Simulation summary

formula; space group; case; theory; superconducting temperature by anisotropic Eliashberg theory in r2SCAN, with any correction for spin-orbit coupling [K]
NbZrC2; R-3m; spin-orbit: if heavy; anisotropic Eliashberg theory in r2SCAN; 6.9
ordered ScSe0.75S0.25; Cmmm; spin-orbit: if heavy; anisotropic Eliashberg theory in r2SCAN; 1.8
NbZrN; P4/nmm; spin-orbit: if heavy; anisotropic Eliashberg theory in r2SCAN; 4.1
CdSr4Si7; Fmm2; -; anisotropic Eliashberg theory in r2SCAN; 6.6